Calculated properties

formula; system; method; remark; result
an isolated pair of neutral Mn and Ru atoms; lowest electronic state found, spin-unrestricted; scalar-relativistic MP2; unlike r2SCAN's; "net number of unpaired spins (1.3 Å apart) 1; net number of unpaired spins (1.6 Å apart) 1"
polar orthorhombic (Pca21) ZrO2 with Mg on 3.12% of the cation sites and compensating vacancies on 1.56% of the O sites; (111) film at -1% biaxial strain, one quasi-random Zr31MgO63 cell; DFT (PBEsol); not checked against measurements; "mean static permittivity (at fixed strain) 25.6; static permittivity normal to the film (at fixed strain) 26.6; mean optical permittivity 5.43; static permittivity along the long axis a (at fixed strain) 21.8; static permittivity along b (at fixed strain) 27.2; static permittivity along the polar axis c (at fixed strain) 27.7"
elementary step PF2* + * → PF* + F* on Ir(111); -; rev-vdW-DF2; not checked against measurements; reaction energy (each species adsorbed separately) 0.57 eV
gas-phase dissociation AsMe2Ph⁺ → AsMePh⁺ + CH3; -; ωB97M-V//ωB97X-D3(BJ); not checked against measurements; dissociation energy at 0 K 2.15 eV